First-principles data

- γ-TiCu [P4/nmm]: DFT-PBEsol (remark: not checked against measurements) spin-summed Fermi surface area 28.9 Å⁻², ⟨vF⟩ 4.24 ×10⁵ m/s, N(EF) 0.610 states/(eV atom)
- cubic MgCuSn intermetallic [F-43m]: DFT-PBEsol (remark: not checked against measurements) spin-summed Fermi surface area 28.8 Å⁻², ⟨vF⟩ 10.8 ×10⁵ m/s, N(EF) 0.335 states/(eV atom)
- orthorhombic TaPd2 intermetallic [Immm]: r2SCAN+SOC (remark: not checked against measurements) spin-summed Fermi surface area 31.5 Å⁻², ⟨vF⟩ 5.91 ×10⁵ m/s, N(EF) 0.573 states/(eV atom)
- iridium: r2SCAN+SOC (remark: not checked against measurements) spin-summed Fermi surface area 77.5 Å⁻², ⟨vF⟩ 8.19 ×10⁵ m/s, N(EF) 0.869 states/(eV atom)
- hexagonal HfBe2 intermetallic [P6/mmm]: hybrid DFT (HSE06) (remark: not checked against measurements; the lattice has imaginary phonons at 295 K in one or more functionals) spin-summed Fermi surface area 33.6 Å⁻², ⟨vF⟩ 6.72 ×10⁵ m/s, N(EF) 0.412 states/(eV atom)
- hcp rhenium [P63/mmc]: RPBE (remark: not checked against measurements; the lattice has imaginary phonons at 295 K in one or more functionals) spin-summed Fermi surface area 50.2 Å⁻², ⟨vF⟩ 6.76 ×10⁵ m/s, N(EF) 0.776 states/(eV atom)
- ScNi2Si2 [I4/mmm]: DFT (r2SCAN) (remark: not checked against measurements) spin-summed Fermi surface area 33.5 Å⁻², ⟨vF⟩ 4.86 ×10⁵ m/s, N(EF) 0.678 states/(eV atom)
- hexagonal BaAg5 intermetallic [P6/mmm]: DFT (r2SCAN) (remark: not checked against measurements) spin-summed Fermi surface area 21.0 Å⁻², ⟨vF⟩ 7.89 ×10⁵ m/s, N(EF) 0.602 states/(eV atom)
- copper: DFT (r2SCAN) (remark: not checked against measurements) spin-summed Fermi surface area 46.5 Å⁻², ⟨vF⟩ 11.5 ×10⁵ m/s, N(EF) 0.285 states/(eV atom)
- delta-AuSn [P63/mmc]: hybrid DFT (HSE06) (remark: not checked against measurements) spin-summed Fermi surface area 27.9 Å⁻², ⟨vF⟩ 13.8 ×10⁵ m/s, N(EF) 0.299 states/(eV atom)
- tetragonal CaCu2Ge2 (calcium copper germanide) [I4/mmm]: DFT-PBEsol (remark: not checked against measurements) spin-summed Fermi surface area 25.1 Å⁻², ⟨vF⟩ 9.04 ×10⁵ m/s, N(EF) 0.298 states/(eV atom)
- Mg2Ni3Si Laves phase: TASK (remark: not checked against measurements) spin-summed Fermi surface area 18.4 Å⁻², ⟨vF⟩ 4.78 ×10⁵ m/s, N(EF) 0.376 states/(eV atom)
- cubic TiRh3 intermetallic [Pm-3m]: r2SCAN+SOC (remark: not checked against measurements) spin-summed Fermi surface area 42.8 Å⁻², ⟨vF⟩ 5.46 ×10⁵ m/s, N(EF) 0.826 states/(eV atom)
- L10 CuAu: DFT-PBEsol (remark: not checked against measurements; the lattice has imaginary phonons at 295 K in one or more functionals) spin-summed Fermi surface area 37.1 Å⁻², ⟨vF⟩ 11.3 ×10⁵ m/s, N(EF) 0.301 states/(eV atom)
- Li2AgAl [F-43m]: DFT (r2SCAN) (remark: not checked against measurements) spin-summed Fermi surface area 34.4 Å⁻², ⟨vF⟩ 11.0 ×10⁵ m/s, N(EF) 0.307 states/(eV atom)
- B19 WIr: r2SCAN+SOC (remark: not checked against measurements) spin-summed Fermi surface area 36.1 Å⁻², ⟨vF⟩ 6.22 ×10⁵ m/s, N(EF) 0.587 states/(eV atom)
- tetragonal CaRh2Ge2 (calcium rhodium germanide) [I4/mmm]: TASK (remark: not checked against measurements) spin-summed Fermi surface area 16.8 Å⁻², ⟨vF⟩ 7.58 ×10⁵ m/s, N(EF) 0.260 states/(eV atom)
- D022 HfGa3 [I4/mmm]: r2SCAN+SOC (remark: not checked against measurements) spin-summed Fermi surface area 20.2 Å⁻², ⟨vF⟩ 9.41 ×10⁵ m/s, N(EF) 0.236 states/(eV atom)
- B2 MgRh: RPBE (remark: not checked against measurements) spin-summed Fermi surface area 37.9 Å⁻², ⟨vF⟩ 7.25 ×10⁵ m/s, N(EF) 0.531 states/(eV atom)
- B2 AuCd [Pm-3m]: LAK (remark: not checked against measurements; the lattice has imaginary phonons at 295 K in one or more functionals) spin-summed Fermi surface area 32.7 Å⁻², ⟨vF⟩ 16.0 ×10⁵ m/s, N(EF) 0.241 states/(eV atom)
- Ti2AlN [P63/mmc]: LAK (remark: not checked against measurements) spin-summed Fermi surface area 22.5 Å⁻², ⟨vF⟩ 4.55 ×10⁵ m/s, N(EF) 0.437 states/(eV atom)
- cubic Cd3In intermetallic [Pm-3m]: DFT-PBEsol (remark: not checked against measurements; the lattice has imaginary phonons at 295 K in one or more functionals) spin-summed Fermi surface area 36.6 Å⁻², ⟨vF⟩ 15.4 ×10⁵ m/s, N(EF) 0.333 states/(eV atom)
- PtCu3 [Pm-3m]: TASK (remark: not checked against measurements) spin-summed Fermi surface area 35.1 Å⁻², ⟨vF⟩ 9.04 ×10⁵ m/s, N(EF) 0.369 states/(eV atom)
- B2 PdIn: DFT-PBEsol (remark: not checked against measurements) spin-summed Fermi surface area 34.5 Å⁻², ⟨vF⟩ 11.0 ×10⁵ m/s, N(EF) 0.341 states/(eV atom)